* diamond-cubic Ge (space group Fd-3m), Cu on Ge's site, at the measured lattice, charge -3, atom: Cu with 4 Ge at 2.28 Å, part of the defect: r2SCAN ΔSCF (remark: such values missed their lab check, which had only other elements; one k-point can split like atoms by about 0.3 eV) core-level Cu 2p binding-energy shift (relative to interstitial Cu at charge +1) -1.53 eV, initial-state part of the Cu 2p shift (relative to interstitial Cu at charge +1) -0.72 eV, final-state (screening) part of the Cu 2p shift (relative to interstitial Cu at charge +1) -0.81 eV
* cuprous oxide (Cu2O) (space group Pn-3m), point defect Na(Cu), charge 0, atom: Cu with 2 O at 1.83 to 1.84 Å, 3.1 Å from the defect: HSE06 ΔSCF on r2SCAN geometries (remark: such values missed their lab check, which had only other elements) core-level Cu 2p binding-energy shift (relative to the perfect crystal) 0.18 eV